Calculations on MgZnCuInS4 (space group I-4) (+4.5% shear, axes [001] and [110]) with r²SCAN yield a static dielectric constant of 8.8. With r²SCAN, we obtain for RbKLiRhH6 (space group P3m1) a static dielectric constant of 6.9. With r²SCAN, we obtain for OsSb4 (space group C2221) (remark: doubtful) a static dielectric constant of 35.4. Calculations on SbInS3 (space group R3c) with r²SCAN yield a static dielectric constant of 21.8.